Simulation summary

Q: What does SevenNet-0 (machine-learned potential) give for rhombohedral PrAgO3 in R-3c?
A: The formation energy is -1.61 eV atom⁻¹.

Q: What does r2SCAN give for tetragonal Ti4CuAl in P4/mmm?
A: The length of lattice vector a is 2.920 Å, the lattice parameter c is 11.23 Å, the calculated density is 4.893 g cm⁻³, the ⟨d_NN⟩ is 2.763 Å, the smallest first-neighbour distance of aluminum is 2.837 Å and the distance from Al to its farthest first-shell neighbor is 2.920 Å.